Calculations on MnFe2Al3 in P4/mmm (at 8 GPa) with DFT-HSE06 yield a DOS within ~0.2 eV of E$_{F}$ of 0.322 states/eV per atom and a spin polarization P close to the Fermi level of -28.37 %. Calculations on monoclinic K$_{4}$NiSe$_{4}$Zn in C2/m with DFT-HSE06 yield a maximum zone-centre vibrational frequency of the computational cell of 267.8 1/cm. With DFT-r2SCAN, we obtain for monoclinic AlGa$_{3}$N$_{2}$P$_{2}$ in Cm (+1.5% axial strain along [010] at fixed cross-section) an elastic strain energy of 2.488 meV/atom and a tension-positive uniaxial stress of 3.436 GPa. Experimentally, Mg2SiO4 (forsterite, Pnma) has a band gap of 8.4 eV (single crystal). With DFT-HSE06, we obtain for orthorhombic magnesium orthosilicate (Mg$_{2}$SiO$_{4}$) in Fddd a calculated energy band gap of 6.0 eV. With WC, we obtain for CoPb2 in I4/mcm a DOS within ~0.4 eV of E$_{F}$ of 0.973 states/eV per atom. With PET-OMat-S (machine-learned potential), we obtain for hexagonal Al$_{6}$Ga$_{2}$Ru in P$\bar{6}$2m a frequency of the lowest Γ-point optical mode (negative values denote imaginary frequencies) of 99.82 1/cm. Calculations on tetragonal AlLaNi in P4/nmm with DFT-PBEsol yield an a of 4.206 Å, a length of lattice vector c of 6.479 Å, a calculated density of 6.508 g cm⁻³ and an average nearest-neighbor distance of 2.570 Å. Calculations on monoclinic MoS$_{3}$SeSn in C2/m with DFT (LDA) (remark: doubtful: it includes the strain energy of another functional's geometry) yield a ΔE$_{f}$ of -0.5 eV per atom. With rVV10+U, we obtain for monoclinic Al$_{2}$Cu$_{2}$SSe$_{3}$ in C2 a frequency of the lowest Γ-point optical mode (negative values denote imaginary frequencies) of 62.90 1/cm. Calculations on cubic Ga$_{3}$Mg in Pm$\bar{3}$m with DFT-PBEsol yield a cell volume per atom of 18 Å3/atom. Calculations on monoclinic PtS$_{4}$Se$_{2}$V$_{2}$ in C2/m with rVV10 yield a bulk modulus K of 46 GPa. With DFT-r2SCAN, we obtain for tetragonal FeMn$_{2}$Ti$_{3}$ in P4/mmm (under biaxial strain of -3% in the (001) plane) (remark: doubtful; without LO-TO splitting) a highest phonon wavenumber at q = 0 (without LO–TO splitting) of 327 1/cm.